DFT results

Li3MgAu2In2 (space group No. 115) | r2SCAN | density 7.96 g/cm³ | energy above competing phases -7 meV/atom | cohesive energy 2.78 eV/atom | states at Fermi level 0.26 per eV per atom
LiPSe2 (space group No. 7) | r2SCAN | density-of-states mass of the electrons 0.56 mₑ | electron mass in the lightest direction 0.39 mₑ | electron mass in the heaviest direction 1.23 mₑ | electrons' distance to the next band at their edge 0.13 eV | density-of-states mass of the holes 1.69 mₑ | hole mass in the lightest direction 0.40 mₑ
RbLu2F7 (space group No. 65) | HSE06, on the structure from r2SCAN, of the electrons alone, at long wavelengths | refractive index in HSE06 1.445 | birefringence in HSE06 0.010
Zr2Ag (space group No. 139) | r2SCAN | density 7.55 g/cm³ | energy above competing phases -16 meV/atom | cohesive energy 4.85 eV/atom | states at Fermi level 0.53 per eV per atom